Within PBEsol ΔSCF on r2SCAN+rVV10 geometries, a Si atom (bonded to 3 Cl and Si) of intact adsorbed Si2Cl6 on Si₃N₄(0001) (β phase, OH: 6.0 nm⁻², NH: 6.0 nm⁻²) (coverage 0.67 per nm²) (remark: its lab check passed, but had no case like this; the surface is metastable, as it has a lower form; partly dissociated, with a bond stretched by over 18%; a bond of the surface opens) is found to have a core-level Si 2p3/2 binding energy (from the vacuum level of the adsorbate-free surface, calibrated to one measured line) of 107.97 eV and a core-level Si 2p3/2 binding-energy shift (relative to the substrate's own line) of 1.04 eV.